{"formula": "Nd-doped polar orthorhombic Hf0.5Zr0.5O2 (Pca2₁) with Nd on 12.5% of cation sites and charge-compensating vacancies on 3.12% of O sites", "case": "0 GPa, Hf14Zr14Nd4O62 quasirandom supercell, single configuration", "xc": "hybrid DFT (HSE06)", "remark": "not checked against measurements", "average ion-clamped dielectric constant ε∞": 4.44}
{"formula": "layered hexagonal (held flat) GaN with Gd on 16.7% of the cation sites", "case": "clamped to the wurtzite phase's (0001) plane at 0% biaxial strain, one quasi-random Ga40Gd8N48 cell", "xc": "DFT (r2SCAN)", "remark": "not checked against measurements", "lattice parameter a [angstrom]": 3.298, "c [angstrom]": 5.291}
{"formula": "gas-phase dissociative electron attachment e⁻ + Hf(NEtMe)4 → Hf(NEtMe)3⁻ + NEtMe", "xc": "B2GP-PLYP-D3(BJ)//ωB97X-D3(BJ)", "remark": "not checked against measurements", "0 K thermochemical threshold energy [eV]": 4.07}
{"formula": "wurtzite AlN", "sg": "P63mc", "case": "Al on N's site, charge -1, spin 1/2, about Cs symmetry, nucleus: N with 4 Al at 1.86 to 1.91 Å, 3.15 Å from the atom with the most spin, mean of 2 alike", "xc": "hybrid DFT (HSE06)", "remark": "the sign means little, as η is near 1", "CQ(¹⁴N) [MHz]": 0.41, "quadrupole asymmetry parameter": 0.96}